{"formula": "SnGa₂Au₄Ca", "sg": "R-3m", "case": "119Sn Mössbauer spectrum", "xc": "r²SCAN", "isomer shift against CaSnO3 or SnO2 (Sn) [mm/s]": 2.29, "quadrupole splitting (Sn) [mm/s]": -0.02, "field gradient Vzz (Sn) [×10²¹ V/m²]": 0.26, "field gradient's asymmetry (Sn)": 0.00}
{"formula": "Sn₂AlPd₄Ca", "sg": "R-3m", "case": "119Sn Mössbauer spectrum", "xc": "r²SCAN", "isomer shift against CaSnO3 or SnO2 (Sn) [mm/s]": 1.66, "quadrupole splitting (Sn) [mm/s]": -0.72, "field gradient Vzz (Sn) [×10²¹ V/m²]": 8.66, "field gradient's asymmetry (Sn)": 0.00}
{"formula": "SnY₆As₂Se₃", "sg": "C2/m", "case": "119Sn Mössbauer spectrum", "xc": "r2SCAN+rVV10", "isomer shift against CaSnO3 or SnO2 (Sn) [mm/s]": 1.90, "quadrupole splitting (Sn) [mm/s]": 0.11}
{"formula": "Sn₃Cu₃S₈", "sg": "R-3m", "case": "119Sn Mössbauer spectrum", "xc": "r²SCAN", "isomer shift against CaSnO3 or SnO2 (Sn) [mm/s]": 1.29, "quadrupole splitting (Sn) [mm/s]": -0.41, "field gradient Vzz (Sn) [×10²¹ V/m²]": 4.85, "field gradient's asymmetry (Sn)": 0.25}
{"formula": "Sn₂BaGe₂", "sg": "I4/mmm", "case": "119Sn Mössbauer spectrum", "xc": "r²SCAN", "isomer shift against CaSnO3 or SnO2 (Sn) [mm/s]": 2.56, "quadrupole splitting (Sn) [mm/s]": 0.95, "field gradient Vzz (Sn) [×10²¹ V/m²]": -11.5, "field gradient's asymmetry (Sn)": 0.00}
{"formula": "SnGeS2", "sg": "Pmn21", "case": "119Sn Mössbauer spectrum", "xc": "r2SCAN+rVV10", "isomer shift against CaSnO3 or SnO2 (Sn) [mm/s]": 3.26, "quadrupole splitting (Sn) [mm/s]": 1.19, "field gradient Vzz (Sn) [×10²¹ V/m²]": -14.0, "field gradient's asymmetry (Sn)": 0.36}
{"formula": "SnZnKCs", "sg": "P2₁/m", "case": "119Sn Mössbauer spectrum", "xc": "r²SCAN", "isomer shift against CaSnO3 or SnO2 (Sn) [mm/s]": 1.97, "quadrupole splitting (Sn) [mm/s]": 0.19, "field gradient Vzz (Sn) [×10²¹ V/m²]": -2.24, "field gradient's asymmetry (Sn)": 0.35}
{"formula": "SnCu₂BaSeS₃", "sg": "P1", "case": "119Sn Mössbauer spectrum", "xc": "r2SCAN+rVV10", "isomer shift against CaSnO3 or SnO2 (Sn) [mm/s]": 1.57, "quadrupole splitting (Sn) [mm/s]": -0.30, "field gradient Vzz (Sn) [×10²¹ V/m²]": 3.52, "field gradient's asymmetry (Sn)": 0.41}
{"formula": "SnFe₂Cu₆S₈", "sg": "P-4m2", "case": "119Sn Mössbauer spectrum", "xc": "r²SCAN", "isomer shift against CaSnO3 or SnO2 (Sn) [mm/s]": 1.59, "quadrupole splitting (Sn) [mm/s]": 0.01, "field gradient Vzz (Sn) [×10²¹ V/m²]": -0.071, "field gradient's asymmetry (Sn)": 0.00}
{"formula": "Sn₄RuMn", "sg": "I4/mcm", "case": "119Sn Mössbauer spectrum", "xc": "r²SCAN", "isomer shift against CaSnO3 or SnO2 (Sn) [mm/s]": 2.02, "quadrupole splitting (Sn) [mm/s]": 0.85, "field gradient Vzz (Sn) [×10²¹ V/m²]": -9.51, "field gradient's asymmetry (Sn)": 0.71}
{"formula": "Sn₂In₂Ba", "sg": "I4/mmm", "case": "119Sn Mössbauer spectrum", "xc": "r²SCAN", "isomer shift against CaSnO3 or SnO2 (Sn) [mm/s]": 2.37, "quadrupole splitting (Sn) [mm/s]": -0.72, "field gradient Vzz (Sn) [×10²¹ V/m²]": 8.70, "field gradient's asymmetry (Sn)": 0.00}
{"formula": "Sn₃Sr₂O₈", "sg": "P6₃mc", "case": "119Sn Mössbauer spectrum", "xc": "r²SCAN", "isomer shift against CaSnO3 or SnO2 (Sn) [mm/s]": 0.25, "quadrupole splitting (Sn) [mm/s]": -1.21, "field gradient Vzz (Sn) [×10²¹ V/m²]": 14.6, "field gradient's asymmetry (Sn)": 0.17}
{"formula": "TlSnPS4", "sg": "Pna21", "case": "119Sn Mössbauer spectrum", "xc": "r2SCAN+rVV10", "isomer shift against CaSnO3 or SnO2 (Sn) [mm/s]": 3.83, "quadrupole splitting (Sn) [mm/s]": 0.60, "field gradient Vzz (Sn) [×10²¹ V/m²]": -7.15, "field gradient's asymmetry (Sn)": 0.30}
{"formula": "Sn₂AlZr₆", "sg": "P-62m", "case": "119Sn Mössbauer spectrum", "xc": "r²SCAN", "isomer shift against CaSnO3 or SnO2 (Sn) [mm/s]": 1.71, "quadrupole splitting (Sn) [mm/s]": -0.96, "field gradient Vzz (Sn) [×10²¹ V/m²]": 11.6, "field gradient's asymmetry (Sn)": 0.00}
{"formula": "SnGaLiF₆", "sg": "P312", "case": "119Sn Mössbauer spectrum", "xc": "r²SCAN", "isomer shift against CaSnO3 or SnO2 (Sn) [mm/s]": 4.66, "quadrupole splitting (Sn) [mm/s]": 0.24, "field gradient Vzz (Sn) [×10²¹ V/m²]": -2.88, "field gradient's asymmetry (Sn)": 0.00}
{"formula": "Sn₂Au₂Pd₃", "sg": "R-3m", "case": "119Sn Mössbauer spectrum", "xc": "r²SCAN", "isomer shift against CaSnO3 or SnO2 (Sn) [mm/s]": 1.76, "quadrupole splitting (Sn) [mm/s]": -1.15, "field gradient Vzz (Sn) [×10²¹ V/m²]": 13.9, "field gradient's asymmetry (Sn)": 0.00}
{"formula": "Hf10VSnSb4", "sg": "I422", "case": "119Sn Mössbauer spectrum", "xc": "r²SCAN", "isomer shift against CaSnO3 or SnO2 (Sn) [mm/s]": 1.50, "quadrupole splitting (Sn) [mm/s]": 0.45, "field gradient Vzz (Sn) [×10²¹ V/m²]": -5.38, "field gradient's asymmetry (Sn)": 0.01}
{"formula": "SnAuMg₃", "sg": "Pmma", "case": "119Sn Mössbauer spectrum", "xc": "r²SCAN", "isomer shift against CaSnO3 or SnO2 (Sn) [mm/s]": 2.34, "quadrupole splitting (Sn) [mm/s]": -0.90, "field gradient Vzz (Sn) [×10²¹ V/m²]": 10.8, "field gradient's asymmetry (Sn)": 0.06}
{"formula": "Sn₂AgSe₄", "sg": "Fd-3m", "case": "119Sn Mössbauer spectrum", "xc": "r2SCAN+rVV10", "isomer shift against CaSnO3 or SnO2 (Sn) [mm/s]": 2.15, "quadrupole splitting (Sn) [mm/s]": 0.11, "field gradient Vzz (Sn) [×10²¹ V/m²]": -1.39, "field gradient's asymmetry (Sn)": 0.00}
{"formula": "SnPaHgI₆", "sg": "P-31c", "case": "119Sn Mössbauer spectrum", "xc": "r2SCAN+rVV10", "isomer shift against CaSnO3 or SnO2 (Sn) [mm/s]": 3.97, "quadrupole splitting (Sn) [mm/s]": 0.11, "field gradient Vzz (Sn) [×10²¹ V/m²]": -1.31, "field gradient's asymmetry (Sn)": 0.00}
{"formula": "SnAgNaBr₆", "sg": "P312", "case": "119Sn Mössbauer spectrum", "xc": "r2SCAN+rVV10", "isomer shift against CaSnO3 or SnO2 (Sn) [mm/s]": 1.08, "quadrupole splitting (Sn) [mm/s]": 0.00}
{"formula": "SnCuZr", "sg": "P6₃/mmc", "case": "119Sn Mössbauer spectrum", "xc": "r²SCAN", "isomer shift against CaSnO3 or SnO2 (Sn) [mm/s]": 1.55, "quadrupole splitting (Sn) [mm/s]": -0.70, "field gradient Vzz (Sn) [×10²¹ V/m²]": 8.41, "field gradient's asymmetry (Sn)": 0.00}
{"formula": "Sn₄CuV", "sg": "P4/mcc", "case": "119Sn Mössbauer spectrum", "xc": "r²SCAN", "isomer shift against CaSnO3 or SnO2 (Sn) [mm/s]": 2.32, "quadrupole splitting (Sn) [mm/s]": 1.36, "field gradient Vzz (Sn) [×10²¹ V/m²]": -15.9, "field gradient's asymmetry (Sn)": 0.45}
{"formula": "SnRh₅", "sg": "Cmmm", "case": "119Sn Mössbauer spectrum", "xc": "r²SCAN", "isomer shift against CaSnO3 or SnO2 (Sn) [mm/s]": 1.26, "quadrupole splitting (Sn) [mm/s]": -0.14, "field gradient Vzz (Sn) [×10²¹ V/m²]": 1.58, "field gradient's asymmetry (Sn)": 0.63}
{"formula": "SnAu₂Ca", "sg": "P6₃/mmc", "case": "119Sn Mössbauer spectrum", "xc": "r²SCAN", "isomer shift against CaSnO3 or SnO2 (Sn) [mm/s]": 2.03, "quadrupole splitting (Sn) [mm/s]": -0.68, "field gradient Vzz (Sn) [×10²¹ V/m²]": 8.22, "field gradient's asymmetry (Sn)": 0.00}
{"formula": "SnLiRbCl₄", "sg": "P2₁/m", "case": "119Sn Mössbauer spectrum", "xc": "r2SCAN+rVV10", "isomer shift against CaSnO3 or SnO2 (Sn) [mm/s]": 4.09, "quadrupole splitting (Sn) [mm/s]": 0.81, "field gradient Vzz (Sn) [×10²¹ V/m²]": -9.13, "field gradient's asymmetry (Sn)": 0.68}
{"formula": "Sn₂Pd₆Te", "sg": "P-62m", "case": "119Sn Mössbauer spectrum", "xc": "r²SCAN", "isomer shift against CaSnO3 or SnO2 (Sn) [mm/s]": 1.68, "quadrupole splitting (Sn) [mm/s]": -1.48, "field gradient Vzz (Sn) [×10²¹ V/m²]": 17.9, "field gradient's asymmetry (Sn)": 0.00}
{"formula": "SnTe5", "sg": "C2/m", "case": "119Sn Mössbauer spectrum", "xc": "r2SCAN+rVV10", "isomer shift against CaSnO3 or SnO2 (Sn) [mm/s]": 1.89, "quadrupole splitting (Sn) [mm/s]": -0.07, "field gradient Vzz (Sn) [×10²¹ V/m²]": 0.89, "field gradient's asymmetry (Sn)": 0.21}
{"formula": "LaInGaSn", "sg": "Pmmm", "case": "119Sn Mössbauer spectrum", "xc": "r²SCAN", "isomer shift against CaSnO3 or SnO2 (Sn) [mm/s]": 2.28, "quadrupole splitting (Sn) [mm/s]": -1.44, "field gradient Vzz (Sn) [×10²¹ V/m²]": 17.4, "field gradient's asymmetry (Sn)": 0.05}
{"formula": "SnLa₄GeN", "sg": "Cmcm", "case": "119Sn Mössbauer spectrum", "xc": "r²SCAN", "isomer shift against CaSnO3 or SnO2 (Sn) [mm/s]": 1.84, "quadrupole splitting (Sn) [mm/s]": 0.48, "field gradient Vzz (Sn) [×10²¹ V/m²]": -5.49, "field gradient's asymmetry (Sn)": 0.54}
{"formula": "half-Heusler SnPtTh", "case": "119Sn Mössbauer spectrum", "xc": "r²SCAN", "isomer shift against CaSnO3 or SnO2 (Sn) [mm/s]": 1.82, "quadrupole splitting (Sn) [mm/s]": 0.00}
{"formula": "Sn₂Zn₂Mg₂Ca", "sg": "R-3m", "case": "119Sn Mössbauer spectrum", "xc": "r²SCAN", "isomer shift against CaSnO3 or SnO2 (Sn) [mm/s]": 1.98, "quadrupole splitting (Sn) [mm/s]": 0.32, "field gradient Vzz (Sn) [×10²¹ V/m²]": -3.84, "field gradient's asymmetry (Sn)": 0.00}